Formula	Symmetry	Theory	Pressure derivative of the highest mode frequency [cm-1/GPa]	Grueneisen coefficient of the highest-lying vibrational mode	Lowest mode Grüneisen parameter γ_i, excluding modes below 50 cm-1	Bulk modulus of elasticity [GPa]
SrSi7P10	P1	DFT-r2SCAN	5.3	0.59	-0.04	58